DFT results

## gaseous Cr(PF3)2⁻, sextet, anion of: bis(trifluorophosphine)chromium
B2GP-PLYP-D3(BJ)//ωB97X-D3(BJ) results
remark: the quartet is spin-contaminated, so the true gap may differ much
electronic energy of the quartet relative to the sextet: 0.55 eV

## β-Si₃N₄(0001) with surface group densities of 6.0 nm⁻² for NH₂ and 6.0 nm⁻² for NH, etch step (*N)2SiF2 + HF(g) + MeOH(g) → (*N)SiF3 + *NH + CH3OH(g) (HF breaking the Si-N back bond, with MeOH as the proton's relay; once the site has reacted with 1 HF; the site also has a dative bond to *NH2), computational cell spanning 1.50 nm² in the surface plane
rev-vdW-DF2//r²SCAN+rVV10 results
remark: not checked against measurements; a lower adsorbed state, with the proton already passed, may exist
simultaneous adsorption energy of both reactant molecules (below zero when bound): -1.27 eV

## amorphous InGaZnO₄ cooled from the melt at 270 K/ps, O atom (bonded to 1 Ga and 3 Zn; to 1 Ga and 2 Zn without the defect; 2.84 Å from the defect) at interstitial H (charge -1; as a hydroxyl; nearest metals Ga at 2.6 Å, Zn at 2.6 Å, Ga at 2.7 Å, Zn at 2.7 Å and In at 3.0 Å)
HSE06 on r²SCAN geometries results
remark: such values missed their lab check; a learned potential made the glass; it may ionize in a larger cell; metals trap two of the electrons, and in HSE06 such forms are almost never as stable as charge +1; includes a lasting rearrangement of the glass
¹⁷O QCC (C_Q): -1.83 MHz

## perovskite SrTiO3, (110) film at 0% biaxial strain, space group Cm
DFT (LDA) results
remark: not checked against measurements; its symmetry isn't settled
strain energy with respect to the stress-free structure: 0.4 meV per formula unit
mean in-plane stress (positive for tension): 0.2 GPa